| compound | symmetry | system | method | remark | result |
|---|---|---|---|---|---|
| amorphous Ga-Zn mixed oxide with a molar Ga-to-Zn ratio of 5:1 | - | O atom (neighbours Ga at 1.87 Å (which has 4 O), Ga at 1.88 Å (4 O), Ga at 1.91 Å (3 O); 2.73 Å from the defect) at interstitial H (charge -1; as H on metal; nearest metals Ga at 1.6 Å, Zn at 2.2 Å, Zn at 2.8 Å, Ga at 2.9 Å and Ga at 3.0 Å) | r2SCAN ΔSCF | not checked against measurements; a learned potential made the glass; usually not the lowest form at this charge; without the cell's charged background, about 0.2 eV higher per unit of positive charge | core-level O 1s binding-energy shift (relative to its element's mean in the defect-free film) 0.73 eV |
| amorphous In-Ga mixed oxide with a molar In-to-Ga ratio of 2:1 | - | O atom (of those within 4 Å) whose 1s level changes most at an O vacancy holding one H (charge +1) | LAK ΔSCF on r2SCAN geometries | not checked against measurements; a learned potential made the glass; without the cell's charged background, about 0.2 eV higher per unit of positive charge; some sites aren't minima in HSE06; some sites include a lasting rearrangement of the glass | core-level O 1s binding-energy shift (relative to its element's mean in the defect-free film, mean over the 3 sites where it's bonded to 4 In) 0.28 eV |
| HfSiO₄ | I4₁/amd | complex formed by a Hf monovacancy and an O monovacancy, charge 0, atom: O with 1 O at 1.49 Å and 1 Si at 1.70 Å, 1.9 Å from the defect | HSE06 ΔSCF on r2SCAN geometries | such values missed their lab check | core-level O 1s binding-energy shift (relative to the perfect crystal) 2.06 eV |
| non-crystalline In–Ga–Zn oxide with [In]:[Ga]:[Zn] = 2:1:3 | - | O atom (neighbours Ga at 1.84 Å (which has 4 O), Zn at 2.00 Å (5 O), Zn at 2.05 Å (4 O), Ga at 2.14 Å (5 O)), melt-quench model no. 7, without defects | LAK ΔSCF on r2SCAN geometries | not checked against measurements; a learned potential made the glass | core-level O 1s binding-energy shift (relative to its element's mean in the defect-free film) -0.46 eV |
| non-crystalline In–Ga–Zn oxide with [In]:[Ga]:[Zn] = 4:2:3 | - | O atom (neighbours Ga at 1.81 Å (which has 4 O), Zn at 1.91 Å (4 O), In at 2.24 Å (5 O); 3.52 Å from the defect) at an O vacancy holding one H (charge -1; as H on metal; the missing O was bonded to 2 In and 2 Zn; nearest metals In at 1.7 Å, In at 2.1 Å, Zn at 2.3 Å, Zn at 2.3 Å and In at 3.2 Å) | LAK ΔSCF on r2SCAN geometries | not checked against measurements; a learned potential made the glass; metals trap two of the electrons, and in HSE06 such forms are almost never as stable as charge +1; without the cell's charged background, about 0.2 eV higher per unit of positive charge | core-level O 1s binding-energy shift (relative to its element's mean in the defect-free film) -0.32 eV |
| amorphous InGaZnO₄ cooled from the melt at 3 K/ps | - | O atom (neighbours Zn at 1.88 Å (which has 4 O), Zn at 1.93 Å (4 O), Zn at 2.11 Å (4 O), In at 2.13 Å (3 O); 2.5 Å from the defect) at an O vacancy (charge 0; the missing O was bonded to 2 In and 2 Zn; nearest metals In at 1.9 Å, In at 1.9 Å, Zn at 2.2 Å, Zn at 2.3 Å and Ga at 3.4 Å) | HSE06 ΔSCF on r2SCAN geometries | not checked against measurements; a learned potential made the glass | core-level O 1s binding-energy shift (relative to its element's mean in the defect-free film) 0.09 eV |
| SiO₂-on-silicon system with (001) substrate orientation | - | O atom (bonded to 1 H at 1.00 Å and 1 Si at 1.59 Å with an angle of 117°; 3.3 Å from the defect's centre; 4.0 Å into the amorphous SiO2 from the interface) at a Si dangling bond (backed by three O) with added S (charge -1; 2.9 Å into the amorphous SiO2 from the interface) in a stack | PBEsol ΔSCF on HSE06 geometries | atoms' shifts narrowly missed their lab check; one small model of the interface | core-level O 1s binding-energy shift (relative to the mean line inside the amorphous SiO2 without the defect) -1.76 eV; initial-state part of the O 1s shift (relative to the mean line inside the amorphous SiO2 without the defect) -1.55 eV; final-state (screening) part of the O 1s shift (relative to the mean line inside the amorphous SiO2 without the defect) -0.21 eV |
| non-crystalline In–Ga–Zn oxide with [In]:[Ga]:[Zn] = 1:2:1 | - | O atom (of a hydroxyl; neighbours Ga at 1.93 Å (which has 5 O), Ga at 1.94 Å (4 O); H at 0.970 Å; 0.97 Å from the defect) at interstitial H (charge +1; as a hydroxyl; nearest metals Ga at 2.5 Å, Ga at 2.5 Å, Zn at 2.9 Å, In at 3.0 Å and In at 3.9 Å) | HSE06 ΔSCF on r2SCAN geometries | a learned potential made the glass; without the cell's charged background, about 0.2 eV higher per unit of positive charge | core-level O 1s binding-energy shift (relative to its element's mean in the defect-free film) 2.16 eV |
| amorphous Ga-Zn oxide (Ga:Zn = 1:5) | - | O atom (neighbours Ga at 1.83 Å (which has 4 O), Zn at 1.92 Å (4 O), Zn at 2.03 Å (4 O), Zn at 2.14 Å (3 O); 2.46 Å from the defect) at an O vacancy (charge 0; the missing O was bonded to 1 Ga and 2 Zn; nearest metals Zn at 1.6 Å, Zn at 1.6 Å, Ga at 2.4 Å, Zn at 2.7 Å and Zn at 2.8 Å) | HSE06 ΔSCF on r2SCAN geometries | not checked against measurements; a learned potential made the glass | core-level O 1s binding-energy shift (relative to its element's mean in the defect-free film) 0.59 eV |
| amorphous In-Ga-Zn oxide (In:Ga:Zn = 5:1:6) | - | O atom (of a hydroxyl; neighbours Zn at 1.94 Å (which has 4 O), Zn at 1.95 Å (3 O); H at 0.976 Å; 0.98 Å from the defect) at interstitial H (charge -1; as a hydroxyl; nearest metals Zn at 2.5 Å, Zn at 2.6 Å, Ga at 2.6 Å, Zn at 2.7 Å and Zn at 3.0 Å) | LAK ΔSCF on r2SCAN geometries | a learned potential made the glass; it may ionize in a larger cell; metals trap two of the electrons, and in HSE06 such forms are almost never as stable as charge +1; includes a lasting rearrangement of the glass; without the cell's charged background, about 0.2 eV higher per unit of positive charge | core-level O 1s binding-energy shift (relative to its element's mean in the defect-free film) 0.61 eV |